At the SCAN level, sodium sulphite (Na2SO3) [No. 147] shows a formation energy of -1.86 eV/atom. Experimentally, it has a formation enthalpy of -1100.8 kJ/mol (298 K).
At the LAK level, barium metal (Ba) [No. 229] shows a C33 of 13.0 GPa, a C44 of 8.6 GPa and a C66 of 8.6 GPa. Experimentally, it has a C44 of 9.5 GPa (single crystal).